{"formula": "Rb2AsBr5", "sg": "I4mm", "xc": "BLYP", "elastic constant C33 [GPa]": 10.97, "elastic constant C44 [GPa]": 3.38, "highest zone-center phonon frequency of the computed cell [cm⁻¹]": 248.2, "ν_VRH": 0.279, "polycrystalline longitudinal sound velocity [km s⁻¹]": 1.923, "transverse sound velocity v_t of the polycrystalline aggregate [km s⁻¹]": 1.066}
{"formula": "Ba4GeP", "sg": "P4/mmm", "xc": "HISS", "elastic constant C33 [GPa]": 58.03, "elastic constant C44 [GPa]": 8.60, "ν_VRH": 0.297, "polycrystalline longitudinal sound velocity [km s⁻¹]": 3.195, "transverse sound velocity v_t of the polycrystalline aggregate [km s⁻¹]": 1.717, "Debye temperature from elastic constants [K]": 166.5}
{"formula": "YCu2Zn3", "sg": "P6/mmm", "xc": "DFT (PBEsol)", "elastic constant C33 [GPa]": 204.1, "elastic constant C44 [GPa]": 54.67, "directionally averaged bare plasma frequency [eV]": 5.621, "Drude ħω_p (ab-plane component) [eV]": 5.283, "intraband plasma frequency ω_p (E ∥ c) [eV]": 6.243, "ρ_0λ averaged over transport directions [10⁻¹⁶ Ω m²]": 10.41}
{"formula": "V2Rh3Ir3", "sg": "P-6m2", "xc": "DFT (PBEsol)", "elastic constant C33 [GPa]": 627.6, "elastic constant C44 [GPa]": 147.1, "ν_VRH": 0.265, "polycrystalline longitudinal sound velocity [km s⁻¹]": 6.060, "transverse sound velocity v_t of the polycrystalline aggregate [km s⁻¹]": 3.428, "Debye temperature from elastic constants [K]": 477.6}
{"formula": "MgSc3Ir2", "sg": "P4/mmm", "xc": "hybrid DFT (HSE06)", "elastic constant C33 [GPa]": 132.1, "elastic constant C44 [GPa]": 55.14, "ν_VRH": 0.211, "polycrystalline longitudinal sound velocity [km s⁻¹]": 4.783, "transverse sound velocity v_t of the polycrystalline aggregate [km s⁻¹]": 2.896, "Debye temperature from elastic constants [K]": 354.1}
{"formula": "Ti3InGa2", "sg": "P4/mmm", "xc": "DFT (PBEsol)", "elastic constant C33 [GPa]": 187.4, "elastic constant C44 [GPa]": 100.3, "directionally averaged bare plasma frequency [eV]": 4.233, "Drude ħω_p (ab-plane component) [eV]": 4.858, "intraband plasma frequency ω_p (E ∥ c) [eV]": 2.562, "ρ_0λ averaged over transport directions [10⁻¹⁶ Ω m²]": 11.59}
{"formula": "Pt5AlSn", "sg": "P4/mmm", "xc": "hybrid DFT (HSE06)", "elastic constant C33 [GPa]": 270.1, "elastic constant C44 [GPa]": 97.78, "ν_VRH": 0.332, "polycrystalline longitudinal sound velocity [km s⁻¹]": 4.344, "transverse sound velocity v_t of the polycrystalline aggregate [km s⁻¹]": 2.177, "Debye temperature from elastic constants [K]": 285.0}
{"formula": "RbK2OCl", "sg": "P4/mbm", "xc": "DFT (PBEsol)", "elastic constant C33 [GPa]": 50.28, "elastic constant C44 [GPa]": 10.61, "50th-percentile optical transition energy [eV]": 8.078, "ν_VRH": 0.260, "polycrystalline longitudinal sound velocity [km s⁻¹]": 3.740, "transverse sound velocity v_t of the polycrystalline aggregate [km s⁻¹]": 2.131}
{"formula": "Zr4V4SiGe3", "sg": "I4mm", "xc": "DFT (PBEsol)", "elastic constant C33 [GPa]": 319.8, "elastic constant C44 [GPa]": 102.5, "ν_VRH": 0.305, "polycrystalline longitudinal sound velocity [km s⁻¹]": 6.129, "transverse sound velocity v_t of the polycrystalline aggregate [km s⁻¹]": 3.244, "Debye temperature from elastic constants [K]": 425.7}
{"formula": "BaCaAlAu2", "sg": "I-4m2", "xc": "DFT (PBEsol)", "elastic constant C33 [GPa]": 74.15, "elastic constant C44 [GPa]": 14.71, "directionally averaged bare plasma frequency [eV]": 3.652, "Drude ħω_p (ab-plane component) [eV]": 3.937, "intraband plasma frequency ω_p (E ∥ c) [eV]": 3.003, "ρ_0λ averaged over transport directions [10⁻¹⁶ Ω m²]": 17.74}
{"formula": "CaMgPtGe2", "sg": "I-4m2", "xc": "DFT (PBEsol)", "elastic constant C33 [GPa]": 175.4, "elastic constant C44 [GPa]": 50.26, "directionally averaged bare plasma frequency [eV]": 4.372, "Drude ħω_p (ab-plane component) [eV]": 4.527, "intraband plasma frequency ω_p (E ∥ c) [eV]": 4.042, "ρ_0λ averaged over transport directions [10⁻¹⁶ Ω m²]": 18.80}
{"formula": "TaNi5", "sg": "P-62m", "xc": "hybrid DFT (HSE06)", "elastic constant C33 [GPa]": 403.5, "elastic constant C44 [GPa]": 72.49, "ν_VRH": 0.353, "polycrystalline longitudinal sound velocity [km s⁻¹]": 5.375, "transverse sound velocity v_t of the polycrystalline aggregate [km s⁻¹]": 2.563, "Debye temperature from elastic constants [K]": 380.6}
{"formula": "In2CCl2", "sg": "P-3m1", "xc": "DFT (PBEsol)", "elastic constant C33 [GPa]": 4.74, "elastic constant C44 [GPa]": 0.80, "ν_VRH": 0.247}
{"formula": "KInO2", "sg": "P6_3/mmc", "xc": "hybrid DFT (HSE06)", "elastic constant C33 [GPa]": 173.4, "elastic constant C44 [GPa]": 36.70, "ν_VRH": 0.278, "polycrystalline longitudinal sound velocity [km s⁻¹]": 5.610, "transverse sound velocity v_t of the polycrystalline aggregate [km s⁻¹]": 3.110, "Debye temperature from elastic constants [K]": 423.3}
{"formula": "Ba2IrZnN", "sg": "P4/mmm", "xc": "HISS", "elastic constant C33 [GPa]": 333.5, "elastic constant C44 [GPa]": 23.82, "ν_VRH": 0.279, "polycrystalline longitudinal sound velocity [km s⁻¹]": 3.893, "transverse sound velocity v_t of the polycrystalline aggregate [km s⁻¹]": 2.156, "Debye temperature from elastic constants [K]": 243.4}
{"formula": "YCuZnAl2", "sg": "I4mm", "xc": "DFT (PBEsol)", "elastic constant C33 [GPa]": 141.9, "elastic constant C44 [GPa]": 62.10, "ν_VRH": 0.268, "polycrystalline longitudinal sound velocity [km s⁻¹]": 5.655, "transverse sound velocity v_t of the polycrystalline aggregate [km s⁻¹]": 3.185, "Debye temperature from elastic constants [K]": 407.7}
{"formula": "BaCu2Si", "sg": "P6_3/mmc", "xc": "DFT (PBEsol)", "elastic constant C33 [GPa]": 101.0, "elastic constant C44 [GPa]": 11.32, "ν_VRH": 0.314}
{"formula": "HfZrRu2Sb2", "sg": "P-4m2", "xc": "hybrid DFT (HSE06)", "elastic constant C33 [GPa]": 244.2, "elastic constant C44 [GPa]": 40.02, "ν_VRH": 0.372, "polycrystalline longitudinal sound velocity [km s⁻¹]": 4.721, "transverse sound velocity v_t of the polycrystalline aggregate [km s⁻¹]": 2.128, "Debye temperature from elastic constants [K]": 260.8}
{"formula": "SrRuIrSe6", "sg": "P312", "xc": "DFT (r2SCAN)", "elastic constant C33 [GPa]": 55.95, "elastic constant C44 [GPa]": 31.26, "ν_VRH": 0.334, "polycrystalline longitudinal sound velocity [km s⁻¹]": 3.849, "transverse sound velocity v_t of the polycrystalline aggregate [km s⁻¹]": 1.924, "Debye temperature from elastic constants [K]": 224.7}
{"formula": "Cs2NaP", "sg": "P6_3/mmc", "xc": "DFT (PBEsol)", "elastic constant C33 [GPa]": 5.35, "elastic constant C44 [GPa]": 9.72, "highest zone-center phonon frequency of the computed cell [cm⁻¹]": 180.1, "ν_VRH": 0.226, "polycrystalline longitudinal sound velocity [km s⁻¹]": 2.164, "transverse sound velocity v_t of the polycrystalline aggregate [km s⁻¹]": 1.287}
{"formula": "La2Ag6AlGa3", "sg": "P-6m2", "xc": "DFT (r2SCAN)", "elastic constant C33 [GPa]": 134.8, "elastic constant C44 [GPa]": 38.25, "ν_VRH": 0.357, "polycrystalline longitudinal sound velocity [km s⁻¹]": 3.903, "transverse sound velocity v_t of the polycrystalline aggregate [km s⁻¹]": 1.840, "Debye temperature from elastic constants [K]": 225.8}
{"formula": "Zr3Rh2NiGa3", "sg": "P-62m", "xc": "DFT (PBEsol)", "elastic constant C33 [GPa]": 202.5, "elastic constant C44 [GPa]": 89.57, "ν_VRH": 0.314, "polycrystalline longitudinal sound velocity [km s⁻¹]": 5.473, "transverse sound velocity v_t of the polycrystalline aggregate [km s⁻¹]": 2.849, "Debye temperature from elastic constants [K]": 375.8}
{"formula": "CaHfP", "sg": "P4/nmm", "xc": "DFT (PBEsol)", "elastic constant C33 [GPa]": 130.8, "elastic constant C44 [GPa]": 49.48, "directionally averaged bare plasma frequency [eV]": 3.171, "Drude ħω_p (ab-plane component) [eV]": 3.804, "intraband plasma frequency ω_p (E ∥ c) [eV]": 1.109, "ρ_0λ averaged over transport directions [10⁻¹⁶ Ω m²]": 25.19}
{"formula": "HfZr3Pt2", "sg": "P4mm", "xc": "hybrid DFT (HSE06)", "elastic constant C33 [GPa]": 170.9, "elastic constant C44 [GPa]": 77.49, "ν_VRH": 0.315, "polycrystalline longitudinal sound velocity [km s⁻¹]": 4.448, "transverse sound velocity v_t of the polycrystalline aggregate [km s⁻¹]": 2.312, "Debye temperature from elastic constants [K]": 285.1}
{"formula": "LiHgSeI", "sg": "R3m", "xc": "DFT (PBEsol)", "elastic constant C33 [GPa]": 36.39, "elastic constant C44 [GPa]": 6.10, "ν_VRH": 0.361, "polycrystalline longitudinal sound velocity [km s⁻¹]": 2.696, "transverse sound velocity v_t of the polycrystalline aggregate [km s⁻¹]": 1.256, "Debye temperature from elastic constants [K]": 135.5}
{"formula": "Pb2Sc2STe4", "sg": "R3m", "xc": "rVV10", "elastic constant C33 [GPa]": 37.30, "elastic constant C44 [GPa]": 9.92, "ν_VRH": 0.309}
{"formula": "TaNb2V2N5", "sg": "P3m1", "xc": "DFT (PBEsol)", "elastic constant C33 [GPa]": 851.1, "elastic constant C44 [GPa]": 241.7, "ν_VRH": 0.217, "polycrystalline longitudinal sound velocity [km s⁻¹]": 8.515, "transverse sound velocity v_t of the polycrystalline aggregate [km s⁻¹]": 5.119, "Debye temperature from elastic constants [K]": 787.9}
{"formula": "MoTa2VC3", "sg": "R3m", "xc": "DFT (PBEsol)", "elastic constant C33 [GPa]": 473.6, "elastic constant C44 [GPa]": 75.16, "ν_VRH": 0.316, "polycrystalline longitudinal sound velocity [km s⁻¹]": 6.278, "transverse sound velocity v_t of the polycrystalline aggregate [km s⁻¹]": 3.259, "Debye temperature from elastic constants [K]": 485.1}
{"formula": "Pd2CuGa", "sg": "P4/mmm", "xc": "hybrid DFT (HSE06)", "elastic constant C33 [GPa]": 196.6, "elastic constant C44 [GPa]": 83.68, "ν_VRH": 0.325, "polycrystalline longitudinal sound velocity [km s⁻¹]": 4.835, "transverse sound velocity v_t of the polycrystalline aggregate [km s⁻¹]": 2.464, "Debye temperature from elastic constants [K]": 341.9}
{"formula": "SrRu2Si2", "sg": "I4/mmm", "xc": "hybrid DFT (HSE06)", "elastic constant C33 [GPa]": 74.43, "elastic constant C44 [GPa]": 58.14, "ν_VRH": 0.151, "polycrystalline longitudinal sound velocity [km s⁻¹]": 5.236, "transverse sound velocity v_t of the polycrystalline aggregate [km s⁻¹]": 3.357, "Debye temperature from elastic constants [K]": 416.8}
{"formula": "CaAgAl4Ge2", "sg": "R-3m", "xc": "DFT (PBEsol)", "elastic constant C33 [GPa]": 109.4, "elastic constant C44 [GPa]": 40.46, "ν_VRH": 0.251, "polycrystalline longitudinal sound velocity [km s⁻¹]": 5.461, "transverse sound velocity v_t of the polycrystalline aggregate [km s⁻¹]": 3.148, "Debye temperature from elastic constants [K]": 382.8}
{"formula": "Nb3SnS8", "sg": "P-3m1", "xc": "HSE06+D3(BJ)", "elastic constant C33 [GPa]": 60.63, "elastic constant C44 [GPa]": 22.44, "highest zone-center phonon frequency of the computed cell [cm⁻¹]": 361.2, "ν_VRH": 0.167}